Calculated properties

| formula | symmetry | system | theory | result | lab value |
|---|---|---|---|---|---|
| Ba4Cu3O7 | Cmmm | - | r2SCAN+U | magnetic moment 0.0 Bohr magnetons per atom | - |
| LiNi<sub>4</sub>O<sub>5</sub> | No. 12 | - | r2SCAN+U | E<sub>f</sub> -1.3 eV atom⁻¹ | - |
| 2H-SiC | No. 186 | (11-20) surface plane | r2SCAN+rVV10 | surface energy σ 3.1 J/m² | SiC (hexagonal, P63mc): mean surface energy 3 J/m² |
| AlSi<sub>2</sub>S | No. 164 | - | r2SCAN+D4 | cell volume per atom 21 Å³ per atom | - |